First-principles data

Crystal  Symmetry  Case  Method  Result
half-Heusler TiIrAs  F-43m, no. 216  -  r2SCAN  direction-averaged hole mass mh (harmonic mean) 0.399 m0
orthorhombic Ca4NBiSe  Cmcm, no. 63  -  r2SCAN  lattice parameter a 6.700 Å; unit cell dimension b 15.67 Å; c-axis length 6.725 Å
CuGaTi2O6  R3  Pd substituting for Cu, 1 in 4  r2SCAN  M_tot per cell 1.001 μB; largest single-site spin moment (m_max) 0.838 μB
Cd4SSe3  C2/m  -  PBEsol  volume per atom 21.6 Å^3/atom